PdBi$_{2}$ [Fm$\bar{3}$m, #225] / DFT (PBEsol) / shear modulus G 25 GPa / Young's modulus 68 GPa
PbGeTeSe [R3m, #160] / r2SCAN with spin-orbit coupling / spin splitting at the top of the valence band with the r2SCAN meta-GGA 309 meV / coefficient of the k-linear term in the valence-band-edge spin splitting calculated with r2SCAN 2.37 eV Å / r2SCAN Rashba fraction of the VBM spin texture 100 % / uniaxial share of the spin texture around the valence band maximum, calculated with r2SCAN 50 % / overall weight of one spin axis in the VB-edge spin texture with the r2SCAN meta-GGA 50 %
Cu2In3Al [R3m] / DFT (r2SCAN) / net magnetic moment μ 0.00 μB per atom
Li4Al4Ti2Nb4WO25 [P1] / hybrid DFT (HSE06) / theoretical band gap 2.63 eV
AgZnBeAlSe$_{4}$ [I$\bar{4}$, #82] / hybrid DFT (HSE06) / theoretical band gap 2.62 eV
Ge$_{2}$SiI$_{6}$ [R$\bar{3}$, #148] / r2SCAN+rVV10 / net magnetic moment μ 0.00 μB per atom
Ba2PbInO6 [Fm-3m] / r2SCAN+rVV10 (remark: the magnetic order is undecided) / max. atomic moment 0.16 μ_B / μ$_{0M}$ 0.07 T / absolute DOS spin polarization at E$_{F}$ 77 % / energy of the lowest non-ferromagnetic order relative to the ferromagnetic state 2 meV per magnetic atom
BeAl$_{2}$SiN$_{4}$(111) [I$\bar{4}$2m, #121] / DFT (r2SCAN) (remark: may be polar) / surface energy per unit area 3.26 J m⁻²